Simulation summary

[r2SCAN] Y3Sc2In2N7 (space group R3m), Y_Sc (q = 0) center (site 2 of 2), simulation box of 42 atoms: mean radial shift ⟨Δr⟩ of the defect's first neighbours (negative if inward) = 0.073 Å, maximum host-atom displacement Δr_max = 0.086 Å
[r2SCAN] UPtAu4 (space group F-43m): magnetic moment per atom = 0.44 μB/atom